Ba2GeSi3 (space group Fmmm) by r2SCAN → reflectance (450 nm) 40 %, reflectance (550 nm) 40 %, reflectance (633 nm) 46 %, reflectance (650 nm) 46 %
BiInO3 (bismuth indate) (space group Pnma, no. 62) by r2SCAN → elastic constant (C11) 242 GPa, elastic constant (C12) 115 GPa, elastic constant (C13) 106 GPa, elastic constant (C22) 207 GPa, elastic constant (C23) 111 GPa, elastic constant (C33) 225 GPa
LaEu3V4O16 (space group C222, no. 21) by HSE06 → calculated band gap 3.34 eV
CeTcIrSi2 (space group I-4m2, no. 119) by r2SCAN → plasma frequency 2.77 eV, rms Fermi velocity 2.66 ×10⁵ m/s, resistivity times mean free path 20.1 ×10⁻¹⁶ Ω m², lowest plasma frequency 2.28 eV, highest plasma frequency 3.55 eV, resistivity times mean free path along best axis 14.2 ×10⁻¹⁶ Ω m²
CaSn3Te4 (space group I4/mmm, no. 139) by r²SCAN+rVV10 → hole mass (in the ab plane) 0.043 m_e, hole mass (along c) 0.049 m_e
Zr6RuIn2 (space group P-62m, no. 189) by r2SCAN → field gradient Vzz (Ru) 16.2 ×10²¹ V/m², field gradient's asymmetry (Ru) 0.00, quadrupole coupling size (Ru) 180 MHz, highest NQR line (Ru) 54.1 MHz, field gradient Vzz (In) 16.9 ×10²¹ V/m², field gradient's asymmetry (In) 0.00
CeAuAl3 (space group I4mm) by r2SCAN → states at Fermi level with spin-orbit coupling 0.77 per eV per atom
Sc6Ga2Al (space group Immm) by r2SCAN → mean Bader basin volume (Sc) 16.0 Å³, mean Bader basin volume (Ga) 29.7 Å³, mean Bader basin volume (Al) 39.3 Å³